{"compound": "HgBeS2", "space_group": "P-4m2, #115", "method": "HSE06", "computed band gap [eV]": 1.99}
{"compound": "TiAl3-type InPd3", "space_group": "I4/mmm, #139", "method": "LAK", "computed band gap [eV]": 0.00}
{"compound": "Al2Cu2S2TeSe", "space_group": "P1, #1", "method": "HISS", "computed band gap [eV]": 2.80}
{"compound": "ZnGeTeO6", "space_group": "P312", "method": "HSE06", "computed band gap [eV]": 3.93}
{"compound": "α-gallium(III) oxide", "system": "-3.6% biaxial strain in the (10-10) plane, other dimensions held", "measured": "unstrained Ga2O3 (α, corundum, R-3c): band gap = 5.1 eV", "method": "HSE06", "computed band gap [eV]": 5.45}
{"compound": "ordered Sr0.75Ca0.25O", "space_group": "Pm-3m, #221", "method": "LDA", "computed band gap [eV]": 3.12}
{"compound": "Zn2CdS2Te", "space_group": "P3m1, #156", "method": "QSGW", "computed band gap [eV]": 1.83}
{"compound": "In3YN4", "space_group": "P-43m, #215", "method": "DD-r2SCANH", "computed band gap [eV]": 1.82}
{"compound": "NbZnI4", "space_group": "C2/m", "system": "on the lattice of NbCdI4", "method": "HISS", "computed band gap [eV]": 0.00}
{"compound": "ZnCu2SiS2Se2", "space_group": "Fmm2, #42", "system": "at 2 GPa", "method": "DD-PBE0", "computed band gap [eV]": 1.89}
{"compound": "Si2Br", "space_group": "R-3m, #166", "method": "r2SCAN+rVV10", "computed band gap [eV]": 1.19}
{"compound": "MgHgSn2P4", "space_group": "I-4", "method": "DD-RSH-CAM", "computed band gap [eV]": 1.27}